r2SCAN meta-GGA predicts that MoN8Na4U3 (space group R-3m) has a principal EFG component V_zz at the Mo site of -1.12 ×10²¹ V/m², a η of the EFG at Mo of 0.83, a magnitude of e²qQ/h at the Mo site of 0.594 MHz and a frequency of the uppermost Mo NQR line of 0.162 MHz.

r2SCAN meta-GGA predicts that Hf3CAs (space group Cmcm) has a principal EFG component V_zz at the C site of -0.53 ×10²¹ V/m², a η of the EFG at C of 0.06, a principal EFG component V_zz at the As site of -7.65 ×10²¹ V/m², a η of the EFG at As of 0.12, a magnitude of e²qQ/h at the As site of 57.5 MHz and a frequency of the uppermost As NQR line of 28.8 MHz.

r2SCAN+U predicts that CrCuFeO4 (space group P4_122) has a principal EFG component V_zz at the Cu site of -21.5 ×10²¹ V/m², a η of the EFG at Cu of 0.29, a magnitude of e²qQ/h at the Cu site of 114 MHz, a frequency of the uppermost Cu NQR line of 57.9 MHz, a principal EFG component V_zz at the Fe site of 2.81 ×10²¹ V/m² and a η of the EFG at Fe of 0.35.

r2SCAN+rVV10 gives BaBi2CaMg (space group Cmc2_1) a principal EFG component V_zz at the Ba site of -2.85 ×10²¹ V/m², a η of the EFG at Ba of 0.93, a magnitude of e²qQ/h at the Ba site of 16.3 MHz, a frequency of the uppermost Ba NQR line of 9.23 MHz, a principal EFG component V_zz at the Ca site of 1.17 ×10²¹ V/m² and a η of the EFG at Ca of 0.19.